- S3 Sb4 Se1 Te2 (Pm, #6): DFT (LDA) formation energy -0.29 eV per atom
- ordered Mg$_3$Sb$_{1.5}$As$_{0.5}$ (R$\bar{3}$m, #166): DFT-PBEsol density 3.559 g/cm³, mean distance to the nearest neighbour 2.732 Å, lattice constant a 9.045 Å, lattice constant c 11.58 Å, mean distance from Sb to its 6 nearest neighbours 2.856 Å
- Ga2AlAs3 (Pm), neutral As vacancy (site 5 of 6), 24-atom cell, from the pure elements: DFT-PBE formation energy 2.86 eV
- Mo1 N2 Ta1(10$\bar{1}$0) surface (P$\bar{3}$m1, #164), t$_{film}$ = 9.9 Å: rev-vdW-DF2 work function 4.51 eV